DFT results

Compound, Theory, Remark, E_a for membrane permeation (from the physisorbed state) [eV]
one NH3 molecule on free-standing monolayer hexagonal BN with a 13-atom nanopore (the three rings meeting at one B) whose 9 rim atoms each bear a single H, RPBE-D3(0) on r²SCAN+rVV10 geometries, "r2SCAN+rVV10 missed its lab check on the few such cases measured; partly strain, at r2SCAN+rVV10's lattice constant", 0.022